1. K2MnCl4Br2 (space group I4/mmm), (101) surface, 11.3 Å film: HSE06 highest spin moment of any atom 3.331 Bohr magnetons
2. Co2Ge (space group P4/nmm): PBEsol unit cell dimension a 3.491 Å, lattice parameter c 5.828 Å